Simulation summary

We ran ωB97M-V/SMD//B3LYP-D4 on the aqueous cleavage of the Si-Ge bond of Si(OSiH3)(GeH3)2-GeH3 (a cluster model of SiGe under its native oxide) by F⁻ (3 extra explicit H2O, [etchant] = 1 M, associative pathway) (remark: this method missed its lab check) and found that its reactant complex (RC) electronic energy relative to infinitely separated reactants is -29.6 kJ/mol, its electronic energy of the first saddle point (Si–F bond formation) measured from the separated reactants is -5.5 kJ/mol, its ΔE_elec of the first intermediate (adduct) vs. separated reactants is -36.9 kJ/mol, its electronic energy change from the isolated reactants to the second intermediate (bond cleaved, center bearing a new group) is -27.6 kJ/mol, its electronic energy of the third transition state relative to the separated reactants (Si-O forms and H transfer) is 3.8 kJ/mol and its electronic energy of the post-reaction complex with respect to the separated reactants is -115.1 kJ/mol.